* tetragonal Rh₅NbMg₄ (101) (No. 123), film thickness 12.2 Å: DFT (LDA) D(E) averaged from about 0.2 eV below to about 0.2 eV above EF 0.635 states/eV per atom
* A15 Fe (Pm-3n), (001) surface, 5.0 Å film: hybrid DFT (HSE06) net magnetization 3.03 μB/atom
* orthorhombic Hg₃STe₂ (100) (No. 44), film thickness 6.7 Å: DFT (LDA) ionization potential 5.19 eV
* triclinic SnLi₂Na₂O₄ (No. 2): HSE12 computed energy band gap 4.33 eV
* tetragonal ZrScSi (No. 129), neutral O interstitial (Oᵢ), 24 atoms per supercell: vdW-DF3-opt2 D(E) averaged from about 0.4 eV below to about 0.4 eV above EF 0.732 states/eV per atom
* tetragonal SnPb₃Se₃Te (No. 99): DFT (PBEsol) computed energy band gap 0.00 eV
* cubic Zn₂Ti₃N (001) (No. 213), film thickness 5.1 Å: DFT (PBEsol) work function Φ 3.76 eV
* tetragonal Ni₉VSc₂ (No. 123): DFT (PBEsol) D(E) averaged from about 0.4 eV below to about 0.4 eV above EF 0.721 states/eV per atom
* trigonal Nb₂TaN₃ (No. 164), N-site O (ON) (site 4 of 4), 1 of 24 replaced: DFT (r2SCAN) D(E) averaged from about 0.4 eV below to about 0.4 eV above EF 0.156 states/eV per atom
* tetragonal ZnHgCdMgS₄ (No. 82): hybrid DFT (HSE06) harmonic mean of the directional hole effective masses 0.426 m0, mixing enthalpy with respect to I4̄2m Mg₂HgZnS₄ and I4̄2m Cd₂HgZnS₄ 0.031 meV/atom
* Sn₂La₂O₇ pyrochlore, Sn-site Cd (CdSn), 1 of 8 replaced: DFT (PBEsol) substitution energy 5.27 eV
* hexagonal In₃CuIr₂Mg₃ (No. 189), Mg-site Cd (CdMg), 1 of 9 replaced: DFT (r2SCAN) lattice constant a 7.629 Å, lattice parameter c 3.170 Å, doped-site bond distance d_avg, averaged over the 13 nearest neighbours 3.011 Å, atomic volume change ΔΩ/Ω0 0.418 %
* cubic AlMn₄Hf (No. 216): DFT (LDA) (remark: doubtful) largest on-site spin moment 0.003 μB
* monoclinic HfSeTe (No. 12), two-dimensional crystal, number of layers: 1: DFT (LDA) work function Φ 5.10 eV
* monoclinic SnHf₃O₈ (No. 3), O-site P (PO) (site 1 of 4), 1 of 16 replaced: hybrid DFT (HSE06) lattice constant a 4.789 Å, unit-cell edge length b 6.054 Å, lattice parameter c 5.380 Å, doped-site bond distance d_avg, averaged over the 3 nearest neighbours 2.287 Å, atomic volume change ΔΩ/Ω0 6.602 %
* monoclinic Rb₅KBr₆ (No. 8): r2SCAN+D4 static εr 4.8
* Zn6SeTe5 (Cm): hybrid DFT (HSE06) computed largest gap near EF 1.893 eV, computed HOMO-LUMO energy gap ΔEHL 1.893 eV
* orthorhombic MgSiN₂, N-site Ge (GeN) (site 2 of 2), 1 of 16 replaced: mTASK computed largest gap near EF 2.834 eV, computed HOMO-LUMO energy gap ΔEHL 1.149 eV [lab value: undoped MgSiN2 (Pna21): band gap 5.6 eV (X-ray emission and absorption)]
* La2Pt2In (P4/mbm): PET-OMAD-S (machine-learned potential) V/N 24.1 Å3/atom
* monoclinic RuScSr₂O₆ (No. 12), neutral antisite Sc on the Sr sublattice (ScSr), 30 atoms per supercell: hybrid DFT (HSE06) (remark: not the ground state) computed HOMO-LUMO energy gap ΔEHL 0.000 eV, total spin moment per cell 8 μB, largest on-site spin moment 1.775 μB
* rhombohedral CaB₂SnO₆ (No. 148): DFT (r2SCAN) static εr 8.5
* rhombohedral Al₂Ga₄N₅P (No. 146), N-site O (ON) (site 3 of 3), 1 of 10 replaced: DFT (PBEsol) substitution energy -0.83 eV
* tetragonal Ru₃Sc₄Si (110) (No. 123), film thickness 11.4 Å: r2SCAN+SOC D(E) averaged from about 0.2 eV below to about 0.2 eV above EF 0.556 states/eV per atom
* orthorhombic Sn₂Ti (No. 70): DFT (PBEsol) D(E) averaged from about 0.4 eV below to about 0.4 eV above EF 0.754 states/eV per atom
* orthorhombic Al₂CuPtRu₂ (No. 65): MACE-MPA-0 (machine-learned potential) isotropic shear modulus μ (Hill approximation) 98.63 GPa, Hill-averaged Young's modulus 255.6 GPa, Poisson's ratio from the Hill-averaged bulk and shear moduli 0.295, aggregate compressional wave velocity VP 5.681 km s⁻¹, transverse sound velocity vt of the polycrystalline aggregate 3.061 km s⁻¹, Debye temperature derived from elastic moduli 426.9 K
* orthorhombic WYN₃ (100) (No. 40), film thickness 5.6 Å: TM conduction band minimum below the vacuum level 2.53 eV
* Y6Ag4AlGa (I4/mmm): DFT (PBEsol) V/N 22.8 Å3/atom
* tetragonal Al₂CuAsSe₂ (100) (No. 119), film thickness 3.9 Å: vdW-DF2 ionization potential 4.98 eV
* AuAsTe (P-1), neutral As interstitial, 30-atom cell: hybrid DFT (HSE06) D(E) averaged from about 0.4 eV below to about 0.4 eV above EF 0.285 states/eV per atom
* hexagonal Al₃Ir (No. 194), Al-site Co (CoAl) (11-fold site), dopant: Co, 1.85%: DFT (r2SCAN) lattice constant a 4.257 Å, lattice parameter c 7.765 Å, doped-site bond distance d_avg, averaged over the 11 nearest neighbours 2.640 Å, atomic volume change ΔΩ/Ω0 -0.355 %
* orthorhombic CuZrSi (No. 62), Cu-site Li (LiCu), 1 of 8 replaced: DFT (r2SCAN) D(E) averaged from about 0.4 eV below to about 0.4 eV above EF 0.413 states/eV per atom
* orthorhombic HfY₂O₅ (No. 63): vdW-DF-C09 (remark: doubtful: it includes the strain energy of another functional's geometry) heat of formation -3.80 eV per atom